Crystal; Symmetry; Method; Result
intermetallic RuIrZnGa; No. 216; DFT-r2SCAN; "electrons per atom (filled shells, Ru 4d) 7.6; band centre from the Fermi level (filled shells, Ru 4d) -1.84 eV; electrons per atom (filled shells, Ir 5d) 8.2; band centre from the Fermi level (filled shells, Ir 5d) -2.58 eV; electrons per atom (filled shells, Zn 3d) 9.9; band centre from the Fermi level (filled shells, Zn 3d) -7.02 eV"
lanthanum silver silicide (LaAg2Si2); No. 129; DFT-r2SCAN; "electrons per atom (filled shells, La 5d) 2.2; band centre from the Fermi level (filled shells, La 5d) -2.51 eV; electrons per atom (filled shells, La 4f) 0.2; band centre from the Fermi level (filled shells, La 4f) -1.77 eV; electrons per atom (filled shells, Ag 4d) 9.7; band centre from the Fermi level (filled shells, Ag 4d) -5.65 eV"